r²SCAN+rVV10 predicts that the reaction Y-O + NH3 → Y-NH2 + H-O of one molecule with one Y-O bond in glassy Y2O3 (at one 2.12 Å bond picked for a low transition state, with the attacked Y bonded to 5 O, and the leaving O to 4 Y at angles of 96°, 98° and 160° to the bond, with the molecule beside it, before it reacts) (remark: a learned potential made the glass; other bonds change too) has an Y–O distance for the scissile bond (attacked to departing atom) of 2.31 Å, an Y(attacked)–N(molecule) distance of 2.66 Å, a distance between the N of the molecule and the transferred H of 1.05 Å and a leaving O–transferred H separation of 1.78 Å.